Simulation summary

- HfSnSe2Te2 (Pm, #6): DFT-LDA density of electronic states g(E) within roughly 0.4 eV on either side of the Fermi level 0.349 states/eV per atom
- Lu2SbTe (Fd-3m, #227): DFT (PBEsol) density of electronic states g(E) within roughly 0.4 eV on either side of the Fermi level 0.368 states/eV per atom
- Ti2Nb4Ni9 (P-1): r²SCAN+rVV10 density of electronic states g(E) within roughly 0.4 eV on either side of the Fermi level 0.905 states/eV per atom
- BaPdSn2 (Pnma, #62): DFT (PBEsol) density of electronic states g(E) within roughly 0.4 eV on either side of the Fermi level 0.435 states/eV per atom, energy relative to the Cmcm phase 99.30 meV per atom